Simulation summary

AlRu₄Ti₃ (#139), (100) face, film 8.6 angstroms in thickness | HSE06 (remark: doubtful: it includes the strain energy of another functional's geometry) | surface energy: 2.94 J/m2
HfY₄N₅ (#87), (110) face, film 21.3 angstroms in thickness | r2SCAN+SOC (remark: doubtful: it includes the strain energy of another functional's geometry) | surface energy: 1.85 J/m2